{"compound": "Ga₃AlP₄", "space_group": "P-43m", "system": "Na substituting for Al, ordered alloy", "method": "HSE06", "remark": "this charge state isn't settled", "distance from the Na atom to its nearest neighbour, P (charge -2) [Å]": 2.54, "displacement of the Na atom from the lattice site (charge -2) [Å]": 0.02}